First-principles data

crystal & space group & theory & remark & ΔE$_{f}$ [eV/atom] & measured \\
\hline
orthorhombic TiRuAl$_{4}$ & Amm2 & r2SCAN & - & -0.49 & - \\
trigonal Ta$_{3}$Ti$_{2}$CN$_{4}$ & P3m1 & SCAN & doubtful: it includes the strain energy of another functional's geometry & -1.21 & - \\
ZnSb2Te & R3m & PBEsol+D3 & - & -0.02 & - \\
tetragonal La$_{5}$YAu$_{4}$Zn$_{2}$ & I4mm & HSE06 & - & -0.65 & - \\
trigonal Cu$_{2}$Al & P-3m1 & r2SCAN & - & -0.22 & Cu2Al (phase not stated): formation enthalpy -16.5 kcal/mol, or -0.239 eV/atom (298 K) \\
MgHgSe2 & I-42d & PBEsol & - & -0.70 & - \\
tetragonal Pd$_{5}$GeP & P4/mmm & HSE06 & - & -0.62 & - \\
CsHgInI6 & P312 & r2SCAN & - & -0.92 & - \\
AgMg5 & P-62m & r2SCAN & - & -0.06 & - \\
monoclinic KZrNO$_{5}$ & C2/c & LDA & doubtful: it includes the strain energy of another functional's geometry & -1.86 & - \\
monoclinic CaZn$_{3}$Se$_{4}$ & Pm & PET-OMat-S (machine-learned potential) & - & -0.92 & - \\
orthorhombic ordered MoS$_{1.5}$Se$_{0.5}$ & Imm2 & PET-OMAD-S (machine-learned potential) & - & -0.67 & - \\
monoclinic ordered Sn$_{2}$Te$_{2}$Se$_{0.5}$S$_{0.5}$ & P2/m & r2SCAN+rVV10 & - & -0.30 & - \\
hexagonal NbCuAg & P6$_{3}$/mmc & HSE06 & - & 0.19 & - \\
La2Zn3 & P-3m1 & vdW-DF-cx & - & -0.16 & - \\
tetragonal HfTa$_{2}$Ru$_{3}$ & P4/mmm & AM05 & doubtful: it includes the strain energy of another functional's geometry & -0.42 & - \\